DFT results

Task: estimate the DFT (PBEsol) result for Co4As3PSeS3 (space group R3, #146).
Answer: calculated E_gap 0.85 eV